r²SCAN on HSE06 geometries gives a Ru dopant on a Ga site in GaN (charge 0, spin 1/2, about Cs symmetry, nucleus: Ga with 4 N at 1.94 to 1.95 Å, 3.17 Å from the atom with the most spin, mean of 2 alike) (remark: the isotropic part lacks core polarization; in a test radical the isotropic part was over 25% off the all-electron value) a gallium-69 contact hyperfine constant of -21.0 MHz and an axial hyperfine coupling constant b of ⁶⁹Ga (with A∥ = a + 2b) of 1.53 MHz.